DFT results

r2SCAN predicts that neutral antisite Ni on the Ga sublattice (NiGa) in trigonal LaNi₃GaB in P3̄1m, no. 162 (supercell of 36 atoms) has a density of states within about 0.4 eV of the Fermi level of 0.549 states/eV per atom.

optPBE-vdW gives monoclinic Au₄Ag₂Li₃ in C2/m, no. 12 (remark: doubtful: it includes the strain energy of another functional's geometry) an energy of formation of -0.37 eV/atom.

optB88-vdW predicts that hexagonal SrPtZn (112̄0) in P6̄m2, no. 187 (8.6-Å-thick slab) has a work function of 3.42 eV.

r2SCAN gives Ni substituting for Cu (NiCu) in rhombohedral Ag₇Cu₂ in R3̄, no. 148 (site fraction 1/8) a lattice constant a of 4.924 Å, a lattice constant c of 20.63 Å, a mean distance from the doped site to its 12 nearest neighbours of 2.782 Å and a change in volume per atom of -0.178 %.

PBEsol predicts that a neutral Rh vacancy defect (VRh) (next to 8 Rh and 4 Ru) in tetragonal RuRh₅Pd₂ in I4/mmm, no. 139 (pure-element reservoirs, 32-atom supercell) has a defect formation energy of 2.50 eV.

optB88-vdW gives tetragonal NbRu₃ (100) in I4/mmm, no. 139 (7.7-Å-thick slab) (remark: doubtful: it includes the strain energy of another functional's geometry) a surface energy of 2.85 J/m2.

r2SCAN gives a neutral Cl vacancy defect (VCl) in hexagonal YH₂Cl in P6/mmm, no. 191 (supercell of 32 atoms) a theoretical widest gap near the Fermi level of 0.683 eV and a theoretical gap between filled and empty levels of 0.000 eV.

PBEsol predicts that orthorhombic Y₆Ru₅Ag (001) in Immm, no. 71 (14.3-Å-thick slab) has a surface energy of 1.75 J/m2.

HSE06 predicts that monoclinic MnFeS₃ (010) in P2₁/m, no. 11 (8.1-Å-thick slab) (remark: doubtful: it includes the strain energy of another functional's geometry) has a surface energy of 0.78 J/m2.

HSE06 gives a thin film exposing the (110) face of ZrTiCu (approximately 9 Å thick, with Ag on the outermost Cu sites) a net moment of 0.41 μB/atom.

PBEsol predicts that a neutral Ta-on-Na antisite in NaBi2TaO6 in R3 (40-atom cell, from the pure elements) has a defect formation energy of 1.96 eV.

HSE06 gives rhombohedral Pd₃AuSn₂Sb₆ in R3̄, no. 148 (remark: doubtful: it includes the strain energy of another functional's geometry) an energy of formation of -0.32 eV/atom.

r2SCAN gives a neutral Rh interstitial in Sc2Rh5P2 in P4/mmm (36-atom cell) a largest shift of a host atom of 0.818 Å.

PBEsol predicts that a neutral Si vacancy defect (VSi) (site 2 of 5) in triclinic ordered SnSi₂.₅Ge₁.₅C₂ in P1, no. 1 (pure-element reservoirs, 28-atom supercell) has a defect formation energy of 0.09 eV.

HSE06 predicts that Zn substituting for In (ZnIn) (site 3 of 3) in rhombohedral In₃Ga₃AlP₇ in R3m, no. 160 (site fraction 1/9) has a substitution energy of 0.76 eV.

LDA predicts that alpha-ruthenium tetraphosphide (010) in P2₁/c, no. 14 (9.3-Å-thick slab) (remark: doubtful: it includes the strain energy of another functional's geometry) has a surface energy of 2.17 J/m2.